Computed values

HgCd2S3 in Cc, No. 9; r2SCAN; magnetic moment: 0.0 μB per atom
CaCu4Ag in Cmmm, No. 65, neutral V_{Cu} center; r2SCAN; vacancy-induced Δμ_tot: 0.00 Bohr magnetons
Sr2Ir3O8 in C2/m, No. 12; r2SCAN; V/N: 14 Å3/atom
LaCuIn in P-62m; r2SCAN; heat of formation: -0.5 eV atom⁻¹
YBiTe3 in P21/m; r2SCAN+D4; G: 15 GPa; Young modulus: 38 GPa
YCu4Ga in Cmmm; r2SCAN; magnetic moment: 0.0 μB per atom
MoZn3 in Pm-3m; PBEsol; calculated density: 8.81 g/cm3; decomposition energy (negative if stable): -41 meV/atom; density of states at the Fermi energy: 0.24 per eV per atom
Ni6Zn2B in Fm-3m, No. 225; r2SCAN+rVV10; G: 66 GPa; Young modulus: 180 GPa
U8Ge23 in P4/mmm, no spin; r2SCAN; computed bandgap energy: 0.0 eV
Ta3NbSe2 in P4mm; r2SCAN+D4; V/N: 19 Å3/atom
Zn2GeSiN4 in P21, No. 4; HSE06; computed direct gap Eg^dir: 4.16 eV; computed electronic band gap Eg with SOC included: 4.16 eV
Bi7IrAs8S24 in P1; HSE06; computed bandgap energy: 1.7 eV
(01-12)-oriented PdHfF6 surface in R-3, No. 148; HSE06, as a correction to r2SCAN+rVV10; ionisation energy calculated with HSE06: 9.55 eV; depth of the HSE06 conduction band edge below the vacuum level at the most stable surface: 5.15 eV
BiInTe in Pnma; r2SCAN; V/N: 36 Å3/atom
CuGa2AsTe2 in I-4m2, No. 119; r2SCAN; calculated density: 5.73 g/cm3; decomposition energy (negative if stable): 17 meV/atom; cohesion energy: 3.19 eV atom⁻¹
Fe4Ga in I4/m, (231) surface; r2SCAN (remark: perhaps lowered by a distortion); surface energy: 2.0 J m⁻²
AgMgGaTe3 in C2221, No. 20; HSE06; computed direct gap Eg^dir: 1.72 eV; computed electronic band gap Eg with SOC included: 1.49 eV; calculated density: 5.09 g/cm3; decomposition energy (negative if stable): 11 meV/atom
Mg3RuO6 in R3, No. 146; r2SCAN; V/N: 10 Å3/atom
(001)-oriented Nb5Se2 surface in I4/mmm, No. 139; rev-vdW-DF2; WF: 4.3 eV
Ta2W2O11 in R-3m, F on O's site; r2SCAN+rVV10, against HSE06's band edges; donor ionization energy ΔED from the conduction band edge: 0.67 eV; deepest defect transition level, from the nearer of the VBM and CBM: 0.67 eV
HgCdTeSe in R3m, interstitial Al; r2SCAN+rVV10; Al binding energy (one added atom): -2.05 eV; voltage on addition of one Al atom: -0.68 V; relaxation volume Ω_rel of an interstitial aluminum atom: 33.7 Å3; change in total magnetic moment of the cell on adding one Al atom: 0.00 Bohr magnetons
Sm3Au3Sb4 in I-43d; r2SCAN+rVV10; calculated density: 10.28 g/cm3; decomposition energy (negative if stable): -58 meV/atom
K3V3O8 in P-3m1, No. 164; HSE06; computed direct gap Eg^dir: 2.75 eV
GaMoO4 in I41md; r2SCAN+U+rVV10; bulk modulus B: 228 GPa